First-principles data

With r²SCAN and HSE06, we obtain for HgRhF6 [R-3, No. 148] a static dielectric constant of 7.